r²SCAN gives a (30-2) slab of Al7 Co2 Fe5 [P2/m, no. 10] a surface energy of 2.14 J/m2.